According to r2SCAN+rVV10, La2EuGe2S8 in Cc has an other spins edge below the valence band top of 2.28 eV and an other spins edge above the conduction band bottom of 0.05 eV.
At the r2SCAN+U level, dicesium uranium hexabromide in #225 shows an other spins edge below the valence band top of 0.91 eV and an other spins edge above the conduction band bottom of 1.00 eV.
At the r2SCAN+U level, trivanadium heptaoxide in #15 shows an other spins edge below the valence band top of 1.20 eV and an other spins edge above the conduction band bottom of 0.32 eV.
At the r2SCAN+U level, BaFeSi₄O₁₀ in #18 shows an other spins edge below the valence band top of 0.52 eV and an other spins edge above the conduction band bottom of 0.19 eV.